Calculated properties

Cu(111) on Ti-ended Ti2AlC(0001) (211 MAX structure) by r2SCAN+rVV10 (remark: this method failed its lab check) => separation work 4.22 J/m^2, effective work of adhesion min(W_sep, 2γ_metal) 3.71 J/m^2, wetting angle θ 0 degrees